Simulation summary

Sr$_2$GeO$_3$Se [Cmc2$_1$] by r2SCAN+rVV10 -> calculated lowest direct bandgap 2.78 eV
cubic NaSbO$_3$ [Fd$\bar{3}$m] by PBE -> calculated lowest direct bandgap 1.69 eV [expt.: NaSbO3 (ilmenite, R-3): band gap = 3.6 eV]
AgFeCl$_3$ [Cc] by HSE06 -> calculated lowest direct bandgap 3.49 eV
CdInIrS$_4$ [Imma] by HSE06 -> calculated lowest direct bandgap 1.99 eV
cubic double perovskite Pb$_2$ScTaO$_6$ by HSE06 -> calculated lowest direct bandgap 3.65 eV
Li2EuBO4 [I-42m] by r2SCAN -> calculated lowest direct bandgap 0.30 eV
Na$_5$Tl$_2$Cl$_7$ [Cmmm] by r2SCAN -> calculated lowest direct bandgap 2.83 eV
HgGa$_4$P$_4$Se [R3m] by HSE06 -> calculated lowest direct bandgap 1.64 eV
ZnCl$_2$ [Pbcn] by HSE06 -> calculated lowest direct bandgap 4.24 eV
RbCoGe2O6 [R3] by HSE06 -> calculated lowest direct bandgap 5.09 eV
ThSnI$_6$ [P$\bar{3}$1c] by HSE06 -> calculated lowest direct bandgap 3.51 eV
KTaB$_2$O$_6$ [Cm] by HSE06 -> calculated lowest direct bandgap 5.68 eV